Computed values

[GGA-PBEsol] Ru₇Ir (space group P4/mmm): lowest optical phonon at the zone centre (negative if imaginary) = -207.5 cm⁻¹
[GGA-PBEsol] AlSe (aluminum monoselenide), two-dimensional (2D) nanosheet, -2% biaxial strain in its plane: lowest optical phonon at the zone centre (negative if imaginary) = 56.04 cm⁻¹
[PET-OMat-S (machine-learned potential)] V₄Co₅Sb₅ (space group I-4): lowest optical phonon at the zone centre (negative if imaginary) = 94.79 cm⁻¹
[GGA-PBEsol] V₇Ir (space group I4/mmm): lowest optical phonon at the zone centre (negative if imaginary) = 150.9 cm⁻¹